DFT results

a-InGaZnO₄ at a low density of 5.24 g/cm³, Zn atom (bonded to 4 O at 1.93 to 2.03 Å), quenched structure 8, no defects by DFT-r2SCAN (remark: such values missed their lab check; a learned potential made the glass) → quadrupole coupling C_Q of ⁶⁷Zn 15.9 MHz, field-gradient asymmetry η 0.43